Calculated properties

| Crystal | Space group | System | Theory | Result | experiment |
|---|---|---|---|---|---|
| Sb$_6$O$_8$S | #148 | - | PBEsol | formation energy per atom -1.18 eV per atom | - |
| Ta$_3$WCo$_2$ | #42 | ε$_{biax}$ = +0.75% in the (001) plane | HSE06 | wavenumber of the lowest-lying optical phonon at the Brillouin zone centre (negative if imaginary) 83.12 cm⁻¹ | - |
| Zn$_2$CdS$_2$Se | #156 | - | PET-MAD-S 1.6 (machine-learned potential) | atomic volume 18.3 A^3/atom | - |
| Ni2Cd3 | P-3m1 | - | PET-OMat-S (machine-learned potential) | polycrystalline shear modulus in the Voigt-Reuss-Hill approximation 23.64 GPa; Young's modulus (Voigt–Reuss–Hill average) 64.92 GPa; single-crystal elastic constant C11 115.9 GPa; single-crystal elastic constant C12 84.14 GPa; single-crystal elastic constant C13 51.64 GPa; single-crystal elastic constant C33 159.3 GPa | - |
| TiTaPtAl3 | Amm2 | - | PBEsol | speed of sound (longitudinal, polycrystalline) 5.353 km/s; polycrystalline transverse sound velocity 2.862 km/s; elastic Debye temperature θ$_D$ 382.5 K | - |
| BaMg$_2$P$_2$O$_8$ | #148 | - | PBEsol | effective mass of electrons 0.43 m₀ | - |
| Ga$_5$PAsSb$_3$ | #160 | constrained to the In$_5$PAsSb$_3$ lattice | r²SCAN | wavenumber of the lowest-lying optical phonon at the Brillouin zone centre (negative if imaginary) 35.99 cm⁻¹ | - |
| zinc blende aluminum monophosphide | #216 | ε$_{biax}$ = +1.5% in the (111) plane | r²SCAN | directionally averaged long-wavelength refractive index 2.713; birefringence (n$_e$ − n$_o$) -0.024 | unstrained AlP (F-43m): refractive index 3.027 |